Calculated properties

At the rev-vdW-DF2 level, Ta(HCl)(NH)Cl₂ adsorbed on the N-terminated (101̄1) surface of ε-TaN (remark: some starts fell apart, so it may be short-lived) shows an adsorbate Ta–N bond length of 2.04 Å and an adsorbate N–H bond length of 1.03 Å.